Calculated properties

## freestanding Hf0.5Zr0.5O2 membrane with (011) faces and 8 cation layers, derived from the polar oIII polymorph (Pca2_1), c is the polar axis, cation planes alternate between Hf and Zr, in-plane strain -3% (biaxial), nothing adsorbed
HSE06 on r²SCAN+rVV10 geometries results
remark: this method missed its lab check; it may have no barrier to the lower form; only metastable; the k-mesh can miss a band edge
ionisation energy I from bulk Ev at the surface with positive bound charge: 7.15 eV
bulk-referenced ionization potential of the negatively polarized surface: 8.79 eV

## thermal ALD of RhAl on Al/Rh-terminated RhAl(110) from Rh(acac)3, then Al(N(CH3)2)3, then H2, doses: 10 Pa for 2 s then 100 Pa for 10 s then 100 Pa for 10 s, with 5 s purges, acac: acetylacetonate
a mean-field microkinetic model on r²SCAN+rVV10//rev-vdW-DF2 (worse than guessing on published processes) results
remark: this model missed its lab check; the model has no sink for the precursor's carbon, so any that stays limits growth; the cycles deposit an excess of the co-reactant's metal, with solid Al2O3 favoured
net growth per cycle of aluminum at a deposition temperature of 400 °C: 6.2 atoms/nm²
net growth per cycle of rhodium at a deposition temperature of 400 °C: 0.088 atoms/nm²

## ζ-niobia, bromine-on-oxygen substitution, 4e position, CN = 2 (Nb), average neighbour distance 1.93 Å
HSE06 hybrid DFT results
remark: the host's gap is unsure; this method missed its lab check
ε(0/+) − Ev: 3.86 eV
donor ionization energy (0/+): 0.22 eV

## Ge–Ge bond rupture on HF2⁻ attack in aqueous medium (germanium represented by the cluster Ge(GeH3)(OH)F–GeH3), associative attack at 1 molar etchant, with 3 more water molecules included explicitly
ωB97M-V/SMD//B3LYP-D4 results
remark: this method missed its lab check; the vibrations don't confirm a saddle
ΔG(separated reactants → TS1) for Ge-F formation with 2 H transfers at 25 °C: 36.5 kJ/mol

## OH-terminated a-Al2O3, reconstructed, then dosed with HCl at 3.6 nm⁻², recoil ejection of AlCl(OH2) from the surface, surface-normal impulse toward the vacuum on all of AlCl(OH2), linked to the slab by 3 Al–O bonds, its Al located 1.47 Å below the uppermost atom, 1.11 nm² cell at 0 K
RPBE on r²SCAN geometries results
remark: not checked against measurements; a learned potential made the glass
energy cost of removing a neutral AlCl(OH2) group with both fragment and surface held rigid: 10.00 eV

## pristine m-WO3(001), ordered monolayer of the phosphonic acid C6H2F5O3P (R-PO(OH)2 → RPO3H* + H*, R = pentafluorophenyl, H* on a surface anion)
r²SCAN+rVV10 on rev-vdW-DF2 geometries results
remark: this kind of calculation missed its lab check; at one density or more, protons moved, so the layer isn't quite the equation's product
optimal packing density in terms of energy per molecule, comparing 1.84 and 3.69: 3.69 molecules/nm²

## protonolysis reaction MoCl4(g) + CH3CH2OH(g) → Mo(CH3CH2O)Cl3(g) + HCl(g)
PW6B95-D3(BJ)//ωB97X-D3(BJ) results
remark: the same calculation in ωB97M-V missed its lab check on transition metals' reaction enthalpies
ΔHr(T = 298 K): 10.5 kJ/mol

## bare Cu(111) slab, C atom (in CO; bonded to O, and to 3 Cu of the surface; one of 2 alike) of the adsorbed product of the step Co(C5H5)(CO)* → Co(C5H5)* + CO* (earlier: CoCp(CO)2 dissociates at its bond to CO), θ = 1.14 nm⁻²
PBEsol ΔSCF on r²SCAN+rVV10 geometries results
remark: not checked against measurements; may be in another magnetic state; the product may have lower forms
C 1s CLS (ref. C bonded to O and Co in gaseous Co(C5H5)(CO)2, work function of the adsorbate-free surface added): -2.18 eV

## Ge(100)-(2×1), with one H on each dimer atom, etch step (*Ge)2(*GeH)Ge(CH3) + HF(g) → (*Ge)2GeF(CH3) + *GeH2 (HF breaking the Ge-Ge dimer bond), 1.28 nm² cell
rev-vdW-DF2//r²SCAN+rVV10 results
remark: not checked against measurements
pre-reaction adsorption energy (negative = favorable): -0.19 eV
ΔE (separated reactants → product): -0.31 eV

## bond-switching model of amorphous SiO2 at normal density, reaction Si-O + HCl → Si-Cl + H-O of one molecule with one Si-O bond, for one 1.63 Å Si–O bond selected for low product energy, attacked Si coordinated by 4 O, leaving O by 2 Si, Si–O–Si angle 130°
r²SCAN+rVV10 results
remark: this method missed its lab check on reaction energies; the glass is a bond-switching model
reaction Gibbs energy at 25 °C and 1 bar partial pressure of each gas: 0.33 eV
reaction Gibbs energy at 400 °C and 1 bar partial pressure of each gas: 0.88 eV
reaction Gibbs energy at 900 °C and 1 bar partial pressure of each gas: 1.59 eV

## hydroxylated monoclinic ZrO2(-111), with 4.5 bridging OH per nm², C atom (in C2H6Ga; bonded to 3 H and Ga; one of 2 alike) of the adsorbed product of the step O-H* + GaMe3 → O-GaMe2* + CH4, coverage 0.75 per nm²
PBEsol ΔSCF on r²SCAN+rVV10 geometries results
remark: not checked against measurements; the product may have lower forms
ΔBE(C 1s) vs. C bonded to 3 H and Ga in GaMe3(g): -1.22 eV

## the aqueous cleavage of the Ge-O bond of Ge(SiH3)3-OH (a cluster model of SiGe) by acid hydrolysis with H3O⁺, 3 further explicit waters, etchant at 1 mol/L, associative path
LC-ωPBE-D3(BJ)/SMD//B3LYP-D4 results
remark: this method missed its lab check; the change with temperature is unreliable
log₁₀(k_TST/s⁻¹) per bond (80 °C, [etchant] = 1 M): 6.0
log₁₀(k_TST/s⁻¹) per bond (160 °C, [etchant] = 1 M): 5.6

## the third transition state in the aqueous cleavage of the Si-Si bond of Si(SiH3)3-SiH3 (a cluster model of silicon) by OH⁻, 3 further explicit waters, etchant at 1 mol/L, associative path; at this point: H transfer
B3LYP-D4/C-PCM results
Si-Si bond distance (bond to the leaving group): 3.992 Å
magnitude of the imaginary wavenumber: 818 cm^-1

## amorphous Ga2O3, O atom (bonded to 3 Ga; 3.99 Å from the defect) at interstitial H (charge -1; as H on metal; nearest metals Ga at 1.5 Å, Ga at 2.5 Å, Ga at 2.8 Å, Ga at 3.2 Å and Ga at 3.4 Å)
LAK on r²SCAN geometries results
remark: such values missed their lab check; a learned potential made the glass; usually not the lowest form at this charge
C_Q(¹⁷O): 5.51 MHz

## a bilayer of SnSSe (S-Sn-Se from the bottom) on HfSe2 in AbC AbC stacking, sites lettered from the bottom, anions in capitals, strained to a common lattice
rev-vdW-DF2 with spin-orbit coupling results
remark: not checked against measurements; rough, as the gap is nearly or fully closed
valence band maximum at the Γ point with respect to the top-surface vacuum level: -5.351 eV
wavefunction weight on layer 1 from the bottom at the valence band edge Ev: 100 %
wavefunction weight on layer 2 from the bottom at the valence band edge Ev: 0.00 %
CBM at M vs. vacuum (top surface): -5.309 eV
CBM weight on layer 1 from the bottom: 23 %
CBM weight on layer 2 from the bottom: 77 %

## gas-phase ligand exchange Ir(Me-amd)(CO)2 + AlH3 → IrH(CO)2 + AlH2(Me-amd), Me-amd: N,N'-dimethylacetamidinate
ωB97M-V on a saddle from the learned potential OrbMol-v2 results
remark: not checked against measurements; DFT didn't confirm this saddle
relative electronic energy of the singlet TS for step 2 of 2 (separated reactants taken as zero): -223.6 kJ/mol

## cubic dysprosium(III) oxide, rhenium-on-dysprosium substitution, Wyckoff 8a site, 6-fold coordinated by O, mean neighbour distance 2.28 Å
HSE06 hybrid DFT results
emission linewidth at 300 K for electron capture by the +2 charge state: 0.68 eV

## gas-phase protolysis Ta((CH3)3CN)(N(CH3)2)3 + (CH3)2NNH2 → Ta(CH3N(CH3)NH)((CH3)3CN)(N(CH3)2)2 + HN(CH3)2
transition-state theory with Eckart tunneling on PW6B95-D3(BJ)//ωB97X-D3(BJ) results
remark: the same calculation in ωB97M-V missed its lab check on rates
log10 rate constant (cm3 molecule-1 s-1, 100 °C, high-P limit): -19.7
log10 rate constant (cm3 molecule-1 s-1, 200 °C, high-P limit): -19.1
log10 rate constant (cm3 molecule-1 s-1, 300 °C, high-P limit): -18.7
log10 rate constant (cm3 molecule-1 s-1, 400 °C, high-P limit): -18.3

## Zn(C2H5)2 adsorbed on Mo(110) precovered with 3.6 N(CH3)2 per nm², 1.12 nm² cell
RPBE//rev-vdW-DF2 results
remark: the same calculation in rev-vdW-DF2 missed its lab check on clean surfaces; the layer rearranges into a higher form than its reference, and a lower one may exist; an adsorbed state may be short-lived; it may split as it lands
adsorption energy difference from the bare surface (positive if weaker): 2.04 eV

## low-density non-crystalline InGaZnO4 (mass density 5.53 g/cm³), Ga atom (neighbours O at 1.84, 1.84 and 1.89 Å; H at 1.60 Å; nearest metal Ga at 3.07 Å; 1.6 Å from the defect) at an O vacancy holding one H (charge 0; as H on metal; the missing O was bonded to 1 In, 1 Ga and 1 Zn; nearest metals Ga at 1.7 Å, Zn at 2.2 Å, In at 2.3 Å, Ga at 2.8 Å and Ga at 3.3 Å)
r2SCAN meta-GGA results
remark: not checked against measurements; a learned potential made the glass; it may ionize in a larger cell; this method's Ga and In couplings were 30 to 70% too small in two measured radicals; the isotropic part lacks core polarization; this form is never the stable one in HSE06
⁶⁹Ga isotropic HFC constant: 273 MHz
⁶⁹Ga principal HFCC (smallest in magnitude): 260 MHz
intermediate-magnitude principal value of the ⁶⁹Ga hyperfine tensor: 260 MHz
largest-magnitude ⁶⁹Ga A-tensor principal component: 298 MHz

## amorphous In-Ga-Zn oxide (In:Ga:Zn = 1:2:1), Zn atom (with a share of the trapped electrons; neighbours O at 1.93, 2.00 and 2.05 Å; nearest metal Zn at 2.53 Å; 3.89 Å from the defect) at interstitial H (charge -1; as a hydroxyl; nearest metals Ga at 2.5 Å, In at 2.7 Å, In at 3.0 Å, Ga at 3.1 Å and Zn at 3.1 Å)
HSE06 on r²SCAN geometries results
remark: such values missed their lab check; a learned potential made the glass; it may ionize in a larger cell; metals trap two of the electrons, and in HSE06 such forms are almost never as stable as charge +1
⁶⁷Zn C_Q: -14.3 MHz
quadrupole asymmetry parameter η: 0.86

## amorphous multicomponent oxide with In, Ga and Zn cations in a mole ratio of 1:4:1, random atom, defects: none
HSE06 ΔSCF on r²SCAN geometries results
remark: not checked against measurements; a learned potential made the glass
avg. ΔBE(Ga 2p) (16 sites, vs. mean Ga BE of the defect-free film): -0.01 eV
Ga 2p core-level binding energy shift relative to the Ga average in the defect-free film (minimum over 16 sites): -0.37 eV
XPS binding-energy shift of Ga 2p from the gallium average in the defect-free film (highest value among 16 sites): 0.38 eV
1σ spread of the Ga 2p core-level binding-energy shift over 16 sites: 0.20 eV
avg. ΔBE(In 3d) (16 sites, vs. mean In BE of the defect-free film): -0.07 eV
In 3d core-level binding energy shift relative to the In average in the defect-free film (minimum over 16 sites): -0.52 eV

## protonolysis reaction SiCl(CH3)3(g) + HI(g) → SiClI(CH3)2(g) + CH4(g)
CCSD(T)//ωB97X-D3(BJ) results
ΔHr(T = 298 K): -82.0 kJ/mol

## (-111)-oriented monoclinic HfO2 after surface hydroxylation (2.3 × 10¹⁴ terminal and 2.3 × 10¹⁴ bridging OH groups/cm²), surface Hf atom (bonded to 6 O, and to O of the adsorbate; 1.6 Å below the adsorbate-free surface's top heavy atom) beside the adsorbed product of the step O-GaEt2* + H2O → O-GaEt(OH)* + C2H6 (earlier: GaEt3 binds at O-H and loses Et as C2H6), θ = 0.76 nm⁻²
r²SCAN+rVV10 results
remark: the product may have lower forms
shortest Hf–O bond length: 2.07 Å
maximum bond distance r_max(Hf–O): 2.29 Å
Hf–O(ads) bond length: 2.20 Å